Simulation summary

orthorhombic BaYSi2 (Cmcm)
functional: DFT (r2SCAN)
log-log slope of magnetic moment versus volume: 0.61
B: 50.9 GPa